Simulation summary

Crystal	Symmetry	Functional	Remark	Total magnetic moment per atom [Bohr magnetons per atom]	experiment
AlTeBr7	Pc	r2SCAN+rVV10	-	0.00	-
Mn2 O7 Se1	P3̄	r2SCAN+U+rVV10	the magnetic order is undecided	0.60	-
Li2 O11 V4	P1̄	r2SCAN+U+rVV10	-	0.00	-
O6 Se2 Sn1	Pa3̄	DFT-r2SCAN	-	0.00	-
NaYMnWO6	P-1	DFT-r2SCAN	-	0.00	-
SnAs2	Pnnm	DFT-r2SCAN	-	0.00	-
inverse spinel NiGa₂O₄	P4₁22	r2SCAN+U	-	0.00	-
Cr1 O8 Pa2	P1̄	DFT-r2SCAN	-	0.00	-
As1 Si1 Ta1	P4/nmm	DFT (LDA)	-	0.00	-
Ge1 O6 Pb2	Pbcn	DFT-r2SCAN	-	0.00	-
Bi1 F1 O1	Pbcm	r2SCAN+D4	-	0.00	-
O36 Sn1 Ta2 W2 Zr12	C2	DFT-r2SCAN	-	0.00	-
Ga1 Hg2 Na1 Se4	I4̄	DFT-HSE06	-	0.00	-
Hg2 Ti4 Zn3	I4/mmm	DFT-r2SCAN	the magnetic order is undecided	0.00	-
PtSn2Te	P-3m1	r2SCAN+rVV10	-	0.00	-
LiFe5O8	P4332	r2SCAN+U	-	0.36	saturation moment per atom = 0.34 μB (absolute saturation, 0 K)
Cu8 Mo3 O20 S1	Pm	DFT-HSE06	-	0.00	-
O14 Te12 Th13	I4/mmm	r2SCAN+rVV10	-	0.00	-
Mg2BiI	I-42d	r2SCAN+rVV10	-	0.00	-
Cs1 Cu1 Te3 Th1	Cmcm	DFT-r2SCAN	-	0.00	-
hexagonal GdInO₃	-	DFT-r2SCAN	the magnetic order is undecided	0.47	-
Co2Ni5Si	P4/mmm	DFT-r2SCAN	-	0.76	-
Al14 O24 Zn3	I4̄m2	DFT-HSE06	-	0.00	-
Sr2CdS3	P-3m1	DFT-r2SCAN	-	0.00	-
Zr5TiGeN2Te	Pmmn	DFT-PBEsol	-	0.00	-
Ta2V3B12	C2/m	DFT-r2SCAN	-	0.00	-
In1 N1 Pd2 Zr3	Fd3̄m	DFT-PBEsol	-	0.00	-
O4 Tl3 V1	P6₃	DFT-r2SCAN	-	0.00	-
Ag1 Nb3 O8	C2/c	DFT-r2SCAN	-	0.00	-
Al16 Cu16 S16 Sn1 Te15	P1	B3LYP	-	0.00	-
Ba5 O1 Zn3	P4/nmm	r2SCAN+rVV10	-	0.00	-
Cr1 S1 Se1	Imma	DFT-r2SCAN	-	0.75	-